Calculated properties

crystal	symmetry	theory	O 2p electron count per atom (filled states)	band center ε_2p − E_VBM of occupied O states [eV]
Al3Sc3C2O5	P63/mmc	DFT-r2SCAN	5.1	-6.26